Computed values

| crystal | space group | system | functional | result |
|---|---|---|---|---|
| orthorhombic V3GaC | Cmcm, no. 63 | - | DFT-LDA | density of states within about 0.4 eV of the Fermi level 0.692 states/eV per atom |
| Ti2NbRu6Al3 | P-3m1 | Ta substituting for Nb, 1 in 4 | GGA-PBEsol | substitution energy -0.3 eV |